Simulation summary

Bi at the Σ9 (114)[1-10] symmetric tilt grain boundary in fcc Cu (substituting for Cu 3.2 Å from the boundary plane, one solute atom per 1.08 nm²) was studied in r2SCAN meta-GGA (remark: this method missed its lab check), where its segregation energy from a substitutional site in bulk Cu (negative if bound) equals -0.08 eV.